Computed values

| Compound | System | Theory | Remark | E_th (thermochemical, 0 K) [eV] |
|---|---|---|---|---|
| gas-phase dissociative electron attachment e⁻ + SnEtCl3 → SnEtCl2⁻ + Cl | - | CCSD(T)//ωB97X-D3(BJ) | not checked against measurements | 0.66 |
| gas-phase dissociative electron attachment e⁻ + Zr(OMe)4(PH3) → Zr(OMe)3(PH3) + OCH3⁻ | - | B2GP-PLYP-D3(BJ)//ωB97X-D3(BJ) | not checked against measurements | 3.35 |
| the gas-phase dissociative electron attachment e⁻ + Ti(C5Me5)H3 → Ti(C5Me5)H2⁻ + H | - | r2SCAN-D4//ωB97X-D3(BJ) | not checked against measurements | 1.76 |
| gas-phase reaction e + Sc(OAc)3 → Sc(OAc)2 + OAc⁺ + 2e with rearrangement of the cation | - | B2GP-PLYP-D3(BJ)//ωB97X-D3(BJ) | not checked against measurements | 13.51 |
| gas-phase ion-pair formation e⁻ + W(CO)4(py) → W(CO)3(py)⁻ + CO⁺ + e⁻ | py: pyridine | ωB97M-V//ωB97X-D3(BJ) | not checked against measurements | 14.24 |
| gas-phase dissociative electron attachment e⁻ + Se(NH2)(NHtBu) → Se(NHtBu) + NH2⁻ | - | r2SCAN-D4//ωB97X-D3(BJ) | not checked against measurements | 1.50 |
| gas-phase dissociative electron attachment e⁻ + CuF(hfac) → CuF⁻ + hfac | hfac: hexafluoroacetylacetonato | PBE0-D3(BJ)//ωB97X-D3(BJ) | not checked against measurements | 2.06 |
| the gas-phase dissociative electron attachment e⁻ + TiCl4(py) → TiCl4⁻ + pyridine | py: pyridine | r2SCAN-D4//ωB97X-D3(BJ) | not checked against measurements | -1.80 |
| gas-phase electron-impact dissociative ionization e + Fe(CO)3(N2) → Fe(CO)2(N2)⁺ + CO + 2e | - | CCSD(T)//ωB97X-D3(BJ) | not checked against measurements; a large triples correction; spin-contaminated | 8.33 |
| the gas-phase dissociative ionization e⁻ + Cu(Me-amd)2 → Cu(Me-amd) + Me-amd⁺ (rearranged) + 2 e⁻ | Me-amd: N,N'-dimethylacetamidinato | B2GP-PLYP-D3(BJ)//ωB97X-D3(BJ) | not checked against measurements | 10.52 |
| gas-phase dissociative ionization e⁻ + GeMe2(NMe2) → GeMe2 + NMe2⁺ (rearranged) + 2 e⁻ | - | ωB97M-V//ωB97X-D3(BJ) | not checked against measurements; a structure keeps a stray imaginary mode | 7.70 |
| gas-phase ion-pair formation e⁻ + ZnCl(NMe2) → ZnCl⁻ + NMe2⁺ (rearranged) + e⁻ | - | B2GP-PLYP-D3(BJ)//ωB97X-D3(BJ) | not checked against measurements | 6.48 |
| gas-phase ion-pair formation e⁻ + IrCp(CO)(NCMe) → IrCp(NCMe)⁻ + CO⁺ + e⁻ | NCMe: acetonitrile | r2SCAN-D4//ωB97X-D3(BJ) | not checked against measurements | 15.20 |
| gas-phase dissociative electron attachment e⁻ + GeCl2(NEtMe) → GeCl2 + NEtMe⁻ | - | CCSD(T)//ωB97X-D3(BJ) | not checked against measurements | 0.66 |
| gas-phase dissociative electron attachment e⁻ + AlMe2(hmds) → AlMe(hmds) + CH3⁻ | hmds: bis(trimethylsilyl)amido | B2GP-PLYP-D3(BJ)//ωB97X-D3(BJ) | not checked against measurements | 3.58 |
| gas-phase dissociative ionization e⁻ + Hf(NMe2)2(OH) → Hf(NMe2)(OH) + NMe2⁺ (rearranged) + 2 e⁻ | - | ωB97M-V//ωB97X-D3(BJ) | not checked against measurements | 9.39 |